Simulation summary

When the reaction Ru(PhEt)(chd)* + O* → Ru(cyclo[CH2CHCHCHCHCH])(PhEt)* + OH* on Ru(0001) (PhEt: ethylbenzene, chd: 1,3-cyclohexadiene) is calculated with rev-vdW-DF2, the C-H distance in the transition state (breaking bond) is 1.61 Å, the H-O distance in the transition state (forming bond) is 1.08 Å, the magnitude of the transition state's imaginary frequency (rigid slab) is 503 cm-1, the net Bader charge on the adsorbate in the transition state is -0.58 e and the zero-point correction to the forward barrier is -0.17 eV.
When CH2CH(CH2)O(a) → CH2CH(CH)O(a) + H(a) on the Rh(211) facet is calculated with rev-vdW-DF2, the C-H distance in the transition state (breaking bond) is 1.56 Å, the magnitude of the transition state's imaginary frequency (rigid slab) is 774 cm-1, the net Bader charge on the adsorbate in the transition state is -0.70 e and the zero-point correction to the forward barrier is -0.14 eV.
When the reaction CH* → C* + H* on Ir(111) precovered with 7.8 CH per nm² (1.03 nm² cell) is calculated with rev-vdW-DF2, the C-H distance in the transition state (breaking bond) is 1.60 Å, the magnitude of the transition state's imaginary frequency (rigid slab) is 846 cm-1, the net Bader charge on the adsorbate in the transition state is -0.40 e and the zero-point correction to the forward barrier is -0.15 eV.
When the reaction CH2* + O* → CH* + OH* on Mo(111) is calculated with rev-vdW-DF2, the C-H distance in the transition state (breaking bond) is 1.39 Å, the H-O distance in the transition state (forming bond) is 1.30 Å, the magnitude of the transition state's imaginary frequency (rigid slab) is 1398 cm-1, the net Bader charge on the adsorbate in the transition state is -1.79 e and the zero-point correction to the forward barrier is -0.13 eV.